gaseous CCl2BrI⁺, doublet, cation of: bromodichloroiodomethane / ωB97X-D3(BJ) (remark: the ion is at best metastable) / central atom–ligand distance d(C–Cl): 1.711 angstrom / C–Br distance: 1.952 angstrom / C–I distance: 2.160 angstrom / ∠Br–C–Cl: 113 ° / ∠Br–C–I: 89 ° / bond angle ∠(Cl–C–Cl): 114 °
cubic wolfram in Im-3m, H diffusing interstitially, H in 3-fold W coordination at the rate-determining saddle point for three-dimensional diffusion / DFT-r2SCAN / QTAIM atomic charge q(H): -0.55 e / H Bader volume: 3.3 Å³
α-cristobalite SiO2(101) with 4.9 Si-CH3 per nm², etch step (*O)3Si(CH3) + H2O(g) → (*O)3Si(OH) + CH4(g) (H2O replacing CH3), supercell cross-section 1.63 nm² / rev-vdW-DF2//r²SCAN+rVV10 (remark: r2SCAN+rVV10 missed its lab check on barriers) / barrier height ΔE‡ above the adsorbed pre-reaction complex: 2.23 eV / saddle-point energy relative to the separated-reactant asymptote: 1.90 eV / reverse barrier from the adsorbed products: 3.08 eV / overall barrier height (greatest energy of any state above any preceding one, desorption steps included): 2.23 eV
coincidence interface of Si-terminated CoSi2(111) with bcc Ta(110), 5:8 coincidence cell, rotation angle 24.7°, Ta strained by 0.5% and -1.5% / r²SCAN+rVV10 (remark: not checked against measurements; an idealized interface) / work of separation on the CoSi₂ side of the interface, with the CoSi₂ interfacial layer left behind: 3.54 J m⁻²
AlMe3 adsorbed on fluorinated bixbyite In2O3(111), with 3.4 bridging F per nm², associative (non-dissociative) adsorption at 0.56 nm⁻² / ωB97M-V//r²SCAN+rVV10 (remark: not checked against measurements; at best metastable, as a reacted form is lower in r2SCAN+rVV10) / adsorption energy referenced to half a gas-phase Al2Me6 dimer: -1.57 eV
the gas-phase reaction Zr(OMe)4 → Zr(OMe)3 + OMe / ωB97M(2)//PBE0-D3(BJ) (remark: not checked against measurements) / bond dissociation enthalpy at 298 K: 467.3 kJ mol⁻¹
an adlayer of OH on Si-terminated C49-TiSi2(021) (axes a < c < b), 1.36 nm² cell / rev-vdW-DF2 (remark: the surface itself rearranges; may be far too high, as forms that rebuild the surface were set aside) / work function at an adsorbate density of 13.3 nm⁻²: 3.53 eV / Δq_Bader per adsorbate (mean, negative for electron gain) at 13.3 nm⁻²: -0.81 e
gaseous Zn2(C10H24N3O)2(Et)2 (C10H24N3O has SMILES CN(C)CC([O-])(CN(C)C)CN(C)C), from the crystal with space group P-1, 1 formula unit per primitive cell / rev-vdW-DF2 / dipole moment magnitude: 0.00 D / harmonic wavenumber of the lowest-frequency vibrational mode: 22 cm^-1 / mean distance between bonded zinc and oxygen atoms: 2.045 angstrom / mean distance between bonded zinc and carbon atoms: 1.979 angstrom / mean distance between bonded zinc and nitrogen atoms: 2.230 angstrom
intact O₂ molecule in the interstitial space of amorphous In–Ga–Zn oxide (In/Ga/Zn = 4/2/3), at a site beside a void where it rests at charge -1 as a superoxide ion, with O bonded to Zn at 2.10 Å, Zn at 2.17 Å, and O bonded to Zn at 2.05 Å, Zn at 2.48 Å, Fermi level at the conduction band minimum, against O2 gas / DFT-HSE06 (remark: a learned potential made the glass; not checked against measurements, and a related check on crystals missed; without dispersion; one site in one model) / defect formation energy, q = -2: 0.48 eV
parallel-stacked bilayer WSi₂N₄ (AbBcBbA BcCaCcB), site letters run upward, anions uppercase, doped between two symmetric gate electrodes, Fermi statistics at 300 K, nuclei fixed, step = V_above − V_below with each vacuum potential extrapolated to mid-height between the outermost atoms / rev-vdW-DF2 (remark: the same calculation in r2SCAN+rVV10 missed its lab check) / potential jump when doped with 3×10¹³ e⁻/cm²: 15.2 mV
cubic copper in Fm-3m, under uniaxial tension along [100], all other stress components relaxed / DFT-r2SCAN (remark: past the first instability in r2SCAN) / minimum Cu–Cu distance at maximum stress among atoms that are neighbors in the unstrained crystal: 2.37 angstrom / longest Cu–Cu bond length at peak stress (bonds as defined in the unstrained crystal): 2.97 angstrom
Si(100)-(2×1) with two H atoms per dimer, one at each end, C atom (in C2H4O2; bonded to 2 O and C, and to Si of the surface) of reacted acetic acid (inserted into a surface Si-Si bond), adsorbed at an areal density of 0.85/nm² / r²SCAN on r²SCAN+rVV10 geometries (remark: other products may be lower) / ground-state Bader charge of C: 0.49 e / Bader charge of C with the core hole (hole charge included): -0.25 e / number of electrons gained by the adsorbate on core-hole formation from Bader analysis, which overestimates the charge transfer: 0.36
zinc-blende gallium(III) antimonide, C_Ga / r²SCAN+rVV10 with HSE06 band edges (remark: an unsure finite-size correction; a lower state may be missing; spin-orbit coupling matters here, and is left out; this method missed its lab check) / acceptor ionization energy (0/-): 0.70 eV / transition level ε(0/-) measured down from the CBM: 0.18 eV
short-circuited Pt(110)/wurtzite Al₀.₆₇Sc₀.₃₃N(0001)/Pt(110) capacitor, monodomain ferroelectric 8 cation layers thick, fcc Pt strained to be commensurate with it, less abundant cation ordered into zigzag chains, sharp interfaces / PBEsol with a finer k-mesh on r²SCAN+rVV10 geometries (remark: the same calculation in r2SCAN+rVV10 missed its lab check; the electrode is strained by up to 6.5%; includes any change in the interface's bonding) / change in the interfacial barrier EC − EF on ferroelectric switching (P away from minus toward the electrode): 0.15 eV
clean (-111) face of HfO₂ in the monoclinic phase, O atom (in HO2; bonded to O, and to 2 Hf of the surface) of reacted H2O2 (split into HO2 (on Hf) and H (on O)), adsorbed at an areal density of 0.76/nm² / r²SCAN on r²SCAN+rVV10 geometries (remark: other products may be lower) / ground-state Bader charge of O: -0.64 e
hexagonal aluminium nitride in P6₃mc, wurtzite, equibiaxial tensile strain in the (10-10) plane, out-of-plane stress relaxed / DFT-r2SCAN / Al-N bond length (most elongated bond) under a biaxial strain of 10%: 2.061 angstrom / Al-N bond length (most elongated bond) under a biaxial strain of 12%: 2.107 angstrom / Al-N bond length (most elongated bond) under a biaxial strain of 14%: 2.162 angstrom / Al-N bond length (most elongated bond) under a biaxial strain of 16%: 2.240 angstrom / Al-N bond length (most elongated bond) under a biaxial strain of 18%: 2.341 angstrom / Al-N bond length (most elongated bond) under a biaxial strain of 20%: 2.535 angstrom
amorphous Al₂O₃ with 7.2 OH/nm², Mo(C6H6)2 adsorbed on a full inhibitor layer of (dimethylamino)trimethylsilane (bound by SiMe3(NMe2) + H* → SiC3H9* + C2H7N; 2.7 per nm²), simulation cell cross-section 1.11 nm² / HSE06-D3(BJ)//r²SCAN+rVV10 (remark: not checked against measurements; a structure isn't fully relaxed; one patch of a glass that a learned potential made; the slab has a lower form) / energy change on adsorption of the intact molecule (negative if bound): -0.68 eV
Al in place of one Ti atom 0.4 Å below the Si/Ti-terminated TiSi(210) surface, axes b < c < a / RPBE on rescaled rev-vdW-DF2 geometries (remark: the same calculation in rev-vdW-DF2 missed its lab check on pure metals) / reaction energy ΔE for host + Al(s) → Al-substituted host + Ti(s): 1.18 eV / energy of segregation from the corresponding site 5.1 Å deep to this site (negative if favorable): -1.46 eV
gas-phase dissociation ZrCpMe3⁻ → ZrCpMe2⁻ + CH3 / ωB97M-V//ωB97X-D3(BJ) (remark: not checked against measurements; a ground state's spin is unsure) / fragmentation energy at 0 K: 2.88 eV
tetragonal (P42/nmc) HfO2 with Y on 12.5% of the cation sites and compensating vacancies on 3.12% of the O sites, with the dopants filling adjacent cation planes in turn, normal to the polar phase's a axis, supercell of Hf₂₈Y₄O₆₂, σij = 0 for all components / DFT-HSE06 (remark: the same calculation in r2SCAN+rVV10 missed its lab check; the tetragonal cell is distorted, and is tetragonal only on average) / ⟨ε^S⟩, static relative permittivity: 28.2 / lowest principal static κ at fixed strain: 21.5 / intermediate principal value of the clamped static dielectric tensor: 28.2 / largest principal low-frequency dielectric constant, clamped (fixed strain): 35.0
reduced-density amorphous InGaZnO₄ (ρ = 5.53 g cm⁻³), In atom (bonded to 5 O at 2.07 to 2.23 Å), melt-quench model no. 4, without defects / r²SCAN with semicore states (remark: such values missed their lab check, which had only other elements; a learned potential made the glass) / ¹¹⁵In nuclear quadrupole coupling constant (C_Q): 140 MHz
aqueous reaction Si(NH₂)F₂-NHSiH₃ + F⁻ (Si–N cleavage, SiN_x cluster model), extra explicit waters: 3, etchant: 1 M, mechanism: associative / ωB97M-V/SMD//B3LYP-D4 (remark: this method missed its lab check; ωB97M-V's Si-N barriers are far below those from measured etch rates) / gas-phase electronic contribution to ΔG‡ at 25 °C: 84.7 kJ mol⁻¹ / ΔΔG‡_solv (continuum model, 25 °C): -19.4 kJ mol⁻¹ / ZPE contribution to ΔG‡ at 25 °C: -3.1 kJ mol⁻¹ / ΔH_therm contribution to ΔG‡(25 °C): -1.0 kJ mol⁻¹ / entropy term (-TΔS) of the free energy barrier at 25 °C: 0.7 kJ mol⁻¹
zinc-blende SiGe in F-43m, S on Si's site, an ordered alloy, net spin 0 μB at charge +2 and 1 μB at charge +1 / DD-r²SCAN (remark: such barriers missed their lab check, and real ones can be far lower) / classical h⁺ capture barrier (CCD curve crossing, q_initial = +1): 0.76 eV / Marcus hole-capture barrier, q = +1: 0.72 eV
Cl overlayer of adatoms on Al-terminated Al₃Ti(110), cell cross-section 1.4 nm^2 / rev-vdW-DF2 / work function at an adsorbate density of 0.7 nm⁻²: 4.43 eV / Δq_Bader per adsorbate (mean, negative for electron gain) at 0.7 nm⁻²: -0.88 e / work function at an adsorbate density of 2.9 nm⁻²: 4.71 eV / Δq_Bader per adsorbate (mean, negative for electron gain) at 2.9 nm⁻²: -0.87 e / work function at an adsorbate density of 4.3 nm⁻²: 4.88 eV / Δq_Bader per adsorbate (mean, negative for electron gain) at 4.3 nm⁻²: -0.86 e
gaseous IrMeF2, name: difluoro(methyl)iridium / r²SCAN-D4//ωB97X-D3(BJ) (remark: not checked against measurements) / vertical IP: 9.70 eV / IP_ad: 9.64 eV / vertical first electron affinity: 1.67 eV / adiabatic electron affinity EA_ad: 2.00 eV / vertical detachment energy (VDE) of the anion: 2.25 eV
aqueous cleavage of the Ge-O bond of Ge(GeH3)3-OGeH3 (a cluster model of germanium's native oxide) by OH⁻, extra explicit waters: 3, etchant: 1 M, mechanism: associative / LC-ωPBE-D3(BJ)/SMD//B3LYP-D4 (remark: this method missed its lab check; the change with temperature is unreliable; rough, as its top isn't a saddle) / log₁₀(k_TST/s⁻¹) per bond (80 °C, [etchant] = 1 M): 5.6
D022 TaPd₃ in I4/mmm, geometry optimized at the r²SCAN level / r²SCAN + spin-orbit coupling / Sharvin conductance per unit area through the (001) plane: 0.430 ×10¹⁵ S/m² / Sharvin conductance per unit area through the (100) plane: 0.497 ×10¹⁵ S/m² / Sharvin conductance per unit area through the (110) plane: 0.538 ×10¹⁵ S/m² / Sharvin conductance per unit area through the (101) plane: 0.483 ×10¹⁵ S/m² / Sharvin conductance per unit area through the (111) plane: 0.525 ×10¹⁵ S/m²
Sr/Mo co-doped tetragonal ZrO₂ (P42/nmc) with 3.12% Sr and 3.12% Mo on the cation sites, fully relaxed, single Zr₃₀SrMoO₆₄ SQS / DFT-PBEsol (remark: the same calculation in r2SCAN+rVV10 missed its lab check) / ⟨ε^S⟩, static relative permittivity: 43.8 / lowest principal static κ at fixed strain: 22.4 / intermediate principal value of the clamped static dielectric tensor: 49.9 / largest principal low-frequency dielectric constant, clamped (fixed strain): 59.2
D022 NbPd₃ / DFT-r2SCAN (remark: not checked against measurements) / ρλ along the a axis at constant λ: 11.6 ×10⁻¹⁶ Ω m² / (ρ₀λ)_c, constant mean free path: 19.6 ×10⁻¹⁶ Ω m² / directionally averaged resistivity–mean free path product, constant-λ approximation: 13.4 ×10⁻¹⁶ Ω m²
cubic vanadium metal in Im-3m, one carbon atom captured by a single vacancy, C coordinated by 6 V / PBEsol on rescaled r²SCAN geometries (remark: not checked against measurements; run without spin, though r2SCAN would give the crystal moments) / Eb of interstitial C to the vacancy (no ZPE, Eb > 0 for attraction): 0.39 eV / trapping energy of interstitial carbon at the vacancy (positive if trapping is favourable, including r2SCAN zero-point energy): 0.39 eV
hexagonal carborundum in P6₃mc, polytype 4H, balanced biaxial tensile strain parallel to (0001), thickness free to relax / RPBE (remark: not checked against measurements) / ideal biaxial strength (first maximum of the true stress): 43.1 GPa / biaxial engineering strain at peak stress: 20 %
gas-phase ion-pair formation e⁻ + MoCpCl(CO)3 → MoCpCl(CO)2⁻ + CO⁺ + e⁻ / B2GP-PLYP-D3(BJ)//ωB97X-D3(BJ) (remark: not checked against measurements) / minimum energy thermochemically required for the reaction at 0 K: 13.13 eV